Compound, Symmetry, Case, Method, Result
ordered CdAlSi0.5Ge0.5O4F, C2, -2.4% uniaxial strain along [010], HSE06, cell length a 6.506 Å; lattice constant b 8.393 Å; unit-cell parameter c 7.101 Å; ρ 5.192 g/cm^3; mean nearest-neighbour (NN) spacing 1.802 Å; smallest first-neighbour distance of aluminum 1.840 Å
InAlZnO4, R3m, -, MACE-MPA-0+D3(BJ) (machine-learned potential), formation energy from the elements -2.24 eV atom⁻¹